[r²SCAN+rVV10] Si(111) terminated with one H per outermost Si atom, etch step (*Si)SiH(OH)2 + H2O(g) → *SiH + SiH(OH)3(g) (H2O breaking the last Si-Si back bond), surface unit cell of 1.15 nm² (remark: this method missed its lab check on barriers): activation energy Ea, referenced to the adsorbed state = 1.29 eV, transition-state energy relative to the separated reactants = 0.83 eV, reverse barrier from the adsorbed products = 1.97 eV
[HSE06-D3(BJ)//r²SCAN+rVV10] α-cristobalite SiO2(101) with 4.9 single Si-OH groups per nm², reaction O-Hf(NEtMe)3* + glycol → O-Hf(NEtMe)2(OCH2CH2OH)* + HNEtMe (co-reactant's ligand exchange; following O-H* + Hf(NEtMe)4 → O-Hf(NEtMe)3* + HNEtMe; the grafted Hf is bonded to one O and one OH of the surface), surface cell area 1.63 nm² (remark: r2SCAN+rVV10 missed its lab check on barriers): Ea (relative to the adsorbed state) = 0.29 eV, transition-state energy relative to the separated reactants = -0.69 eV, reverse barrier from the adsorbed products = 1.12 eV, maximum uphill energy along the full pathway through desorption, from any state to any later one = 0.94 eV